DFT results

crystal & system & theory & remark & E_B(W 4f7/2) (E_F = 0, calibrated to one experimental line) [eV] & E_B(W 4f7/2) − E_B(substrate W 4f7/2) [eV] & initial-state W 4f7/2 chemical shift referenced to the substrate signal [eV] & core-hole screening contribution to the W 4f7/2 BE shift relative to the substrate signal [eV] \\
\hline
pristine tungsten (110) substrate & surface W atom (bonded to 10 W, and to C of the adsorbate; 0.1 Å above the adsorbate-free surface's top heavy atom; one of 2 alike) beside intact adsorbed 3-hexyne, coverage 0.88 per nm² & r2SCAN ΔSCF on r2SCAN+rVV10 geometries & its lab check passed, but had no case like this & 31.35 & -0.04 & 0.07 & -0.11 \\